(0001) face of hexagonal-phase La₂O₃ after hydroxylation, with OH at an areal density of 10.0 nm⁻², O atom (in CH4AlO; bonded to H and Al, and to La of the surface; accepting 2 H bonds from O) of the adsorbed product of the step O-AlMe2* + H2O → O-AlMe(OH)* + CH4 (earlier: AlMe3 monomer binds at O-H and loses Me as CH4), 0.83 nm⁻² coverage by r2SCAN+rVV10 (remark: one of several forms of this termination; the surface is metastable, as it has a lower form; the product may have lower forms) -> bond length O-H 0.96 Å, bond length O-Al 1.79 Å, bond length O-La (to the surface) 2.83 Å, shortest hydrogen-bond length from H to its acceptor (accepted from O) 2.04 Å, height above the adsorbate-free surface's top heavy atom 1.0 Å
cubic HfC in Fm-3m, #225, vacancy-mediated Ca diffusion, substitutional on the Hf site, paired with V_Hf by r²SCAN -> Bader charge of Ca (in the lowest state) 1.33 e, magnetic moment of Ca (in the lowest state) 0.09 μB, relaxation volume (in the lowest state) 7.5 Å³, shortest Ca-C distance (in the lowest state) 2.42 Å
β-Ga₂O₃, pair made of Ca replacing Ga and Zn replacing Ga (Ca_Ga–Zn_Ga), ground-state configuration in each charge state by HSE (remark: the supercell may bias an open shell's anisotropy; not checked against measurements) -> change in formation energy at a hydrostatic volume change of -1.5% (charge -1, Fermi level at the valence band top) 270 meV, change in formation energy at a hydrostatic volume change of +1.5% (charge -1, Fermi level at the valence band top) -271 meV, change in formation energy at -2% biaxial strain in the (001) plane (charge -1, Fermi level at the valence band top) 558 meV, change in formation energy at +2% biaxial strain in the (001) plane (charge -1, Fermi level at the valence band top) -768 meV, change in formation energy at -1% strain under uniaxial stress along [100] (charge -1, Fermi level at the valence band top) 74 meV, change in formation energy at +1% strain under uniaxial stress along [100] (charge -1, Fermi level at the valence band top) -82 meV
rearranged form of amorphous Si3N4 with NH2 and NH, one impact of a neutral 5 eV O atom, incident along the normal, aimed at a point 0.1 Å from the highest Si atom, on a line that passes 0.60 Å from H 0.7 Å above the top and 0.66 Å from N at the top, slab at 0 K, at the moment of the greatest force on the projectile by PBEsol on r2SCAN geometries (remark: not checked against measurements; one trajectory, not a mean; a learned potential made the glass) -> potential energy (relative to the slab at rest and the projectile far away) 1.63 eV
Ga-N bond breaking by acid hydrolysis (H₃O⁺, aqueous) in the Ga(OH)₂(H₂O)-NH₂ cluster model of GaN, hydrolytic pathway, 1 M etchant, 3 added explicit waters by r2SCAN-D4/SMD//B3LYP-D4 (remark: this method missed its lab check; the metal has fewer neighbors than in many solids, so may react far more easily than its film; the metal may hold too few waters; ωB97M-V's barriers on metals are below measured ones) -> Gibbs energy barrier at 25 °C (largest rise from the reactants or any minimum reached first) 50.2 kJ/mol, log10 of the Eyring rate per bond in s⁻¹ (25 °C, 1 mol/L of etchant) 4.0
one adsorbed S atom on an Zn(0001) substrate by GGA-PBEsol (remark: the same calculation in r2SCAN+rVV10 missed its lab check on barriers) -> hopping diffusion barrier in the easiest direction 0.351 eV
pristine copper (111) substrate, O atom (in CO; bonded to C; one of 2 alike) of the adsorbed product of the step W(CO)5* → W(CO)4* + CO* (earlier: W(CO)6 dissociates at its bond to CO), 1.14 nm⁻² coverage by r2SCAN+rVV10 (remark: the product may have lower forms) -> bond length O-C 1.16 Å, height above the adsorbate-free surface's top heavy atom 2.6 Å
the reaction cyclo[C(CH3)CH2CH2CHCH]* → MeCpH* + H* on Al-terminated D023-ZrAl3(110), MeCpH: 1-methylcyclopentadiene by harmonic transition-state theory on r2SCAN+rVV10//rev-vdW-DF2 (remark: the same calculation in rev-vdW-DF2 missed its lab check on barriers) -> log10 of the forward rate constant in s⁻¹ (200 °C) 1.6, log10 of the forward rate constant in s⁻¹ (300 °C) 3.7, log10 of the forward rate constant in s⁻¹ (400 °C) 5.1, log10 of the backward rate constant in s⁻¹ (300 °C, per site at unit coverages) 6.2